DFT results

## TiN, under uniaxial strain of -3.6% in the [111] direction
MEAM (force field) results
min. optical phonon freq. at Γ (imag. as negative): 470.2 cm-1

## Cs2HfVBr6 (P-3m1)
PET-OMat-S (machine-learned potential) results
min. optical phonon freq. at Γ (imag. as negative): -112.2 cm-1

## La2ScAlO6 (P4/mmm), under 5 GPa pressure
PET-MAD-S 1.6 (machine-learned potential) results
min. optical phonon freq. at Γ (imag. as negative): -43.51 cm-1

## Ti3Si3N8 (P-6)
PET-OMat-S (machine-learned potential) results
min. optical phonon freq. at Γ (imag. as negative): 126.0 cm-1

## ordered Zn0.5Cd0.5Te (P-4m2)
PET-OMat-S (machine-learned potential) results
min. optical phonon freq. at Γ (imag. as negative): 43.61 cm-1

## NbS2, two-dimensional structure, lattice fixed to that of NbSe2
PBE results
min. optical phonon freq. at Γ (imag. as negative): 157.0 cm-1

## gamma-TiH (P4_2/mmc), (001)-plane biaxial strain: -2.4%
r2SCAN results
min. optical phonon freq. at Γ (imag. as negative): 208.3 cm-1

## Li2WO4 (Fd-3m)
SevenNet-l3i5 (machine-learned potential) results
min. optical phonon freq. at Γ (imag. as negative): 88.36 cm-1

## BaCoPtAs2 (I-4m2)
MACE-MPA-0 (machine-learned potential) results
remark: not the ground state
min. optical phonon freq. at Γ (imag. as negative): 53.91 cm-1

## NaIn5S8 (F-43m)
PBE results
min. optical phonon freq. at Γ (imag. as negative): 32.36 cm-1

## LiC (Immm), (001)-plane biaxial strain: +2.4%
PBEsol results
min. optical phonon freq. at Γ (imag. as negative): 287.9 cm-1
direction-averaged optical dielectric constant: 3.374
direction-averaged n(0): 1.837

## monoclinic In2Ge2O7, ε = +1% along [001], all other strain components zero
PBEsol results
min. optical phonon freq. at Γ (imag. as negative): -57.84 cm-1